Computed values

Within DFT-r2SCAN, RbCuCoF6 (space group Cc) is found to have a largest atomic moment of 2.98 μB, a magnetisation of 0.00 T and a lead of parallel spins over the best other order of -34 meV per magnetic atom. Sr2GdRuO6 (space group I4/m) was studied in DFT-r2SCAN, where its largest atomic moment equals 6.80 μB and its magnetisation equals 0.00 T. Within DFT-r2SCAN, TaCrP (space group P-62m) is found to have a largest atomic moment of 1.69 μB, a magnetisation of 0.12 T, a size of the spin polarisation at Fermi level of 13 % and a lead of parallel spins over the best other order of -35 meV per magnetic atom. Na5CoO4 (space group Pmmn) was studied in DFT-PBE, where its largest atomic moment equals 2.63 μB, its magnetisation equals 0.32 T, its size of the spin polarisation at Fermi level equals 100 % and its lead of parallel spins over the best other order equals 1 meV per magnetic atom.